Computed values

Q: What does HSE06 (partly with r²SCAN force constants) + T-matrix and Boltzmann transport give for substitutional gold on the hafnium site (AuHf) in baddeleyite-type HfO₂ (BTE-RTA, T = 300 K, n_def = 1 × 10^20 cm^-3, charge q = -3, Au relaxed into a vacancy–Au_i-like complex, phonon–electron scattering omitted) (remark: the same calculation in r2SCAN missed its lab check on dopants that give free carriers; the defect's scattering is probably a little low; the host's anharmonic force constants fit less well than usual)?
A: The frequency below which phonons contribute 50% of κL is 2.3 THz and the MFP at the 50% point of the phonon thermal conductivity accumulation function is 17 nm.

Task: estimate the HSE06 (partly with r²SCAN force constants) + T-matrix and Boltzmann transport result for an interstitial sodium atom (Naᵢ) in cubic In₂O₃ (BTE-RTA, T = 300 K, q = +1, n_def = 1e20 cm⁻³, carrier-phonon scattering not included) (remark: the same calculation in r2SCAN missed its lab check on dopants that give free carriers; the defect's scattering is probably a little low).
Answer: frequency below which phonons contribute 50% of κL 1.4 THz and MFP at the 50% point of the phonon thermal conductivity accumulation function 120 nm

Task: estimate the PBEsol (partly with r²SCAN force constants) + T-matrix and Boltzmann transport result for an interstitial manganese atom (Mnᵢ) in zinc-blende SiC (BTE-RTA, T = 300 K, q = +1, n_def = 1e20 cm⁻³, carrier-phonon scattering not included) (remark: the same calculation in r2SCAN missed its lab check on dopants that give free carriers; the defect's scattering is probably a little low; may not be converged in the phonon mesh).
Answer: frequency below which phonons contribute 50% of κL 3.3 THz and MFP at the 50% point of the phonon thermal conductivity accumulation function 690 nm

Q: What does r²SCAN + T-matrix and Boltzmann transport give for substitutional hydrogen on the oxygen site (HO) in alpha-Al₂O₃ (RTA, T = 300 K, q = -2, S = 1/2, H displaced into an interstitial-vacancy-like configuration, defect density 1e20 cm⁻³, without electron-phonon scattering) (remark: this method missed its lab check on dopants that give free carriers; the defect's scattering is probably a little low; leaves out scattering by the defect's spin or reorientation)?
A: The frequency below which phonons contribute 50% of κL is 4.5 THz and the MFP at the 50% point of the phonon thermal conductivity accumulation function is 33 nm.

Task: estimate the r²SCAN + T-matrix and Boltzmann transport result for substitutional lead on the silicon site (PbSi) in beta-Si₃N₄ (1e20 neutral defects per cm³ at 300 K, in the relaxation time approximation) (remark: this method missed its lab check; this method makes the pure crystal's conductivity far too high).
Answer: frequency below which phonons contribute 50% of κL 5.7 THz and MFP at the 50% point of the phonon thermal conductivity accumulation function 39 nm

Task: estimate the r²SCAN + T-matrix and Boltzmann transport result for a substitutional niobium atom (NbGe) in Ge (neutral, 1 unpaired electron, Nb off-site in an interstitial–vacancy-like configuration, 1×10²⁰ defects cm⁻³, T = 300 K, RTA) (remark: this method missed its lab check; leaves out scattering by the defect's spin or reorientation; rough, as its electronic state depends on the k-points).
Answer: frequency below which phonons contribute 50% of κL 0.83 THz and MFP at the 50% point of the phonon thermal conductivity accumulation function 1400 nm

Q: What does PBEsol (partly with r²SCAN force constants) + T-matrix and Boltzmann transport give for an interstitial copper atom (Cuᵢ) in AlSb (BTE-RTA, T = 300 K, q = +1, n_def = 1e20 cm⁻³, carrier-phonon scattering not included) (remark: the same calculation in r2SCAN missed its lab check on dopants that give free carriers; the defect's scattering is probably a little low; rough, as an atom is too loosely held to be harmonic)?
A: The frequency below which phonons contribute 50% of κL is 1.0 THz and the MFP at the 50% point of the phonon thermal conductivity accumulation function is 600 nm.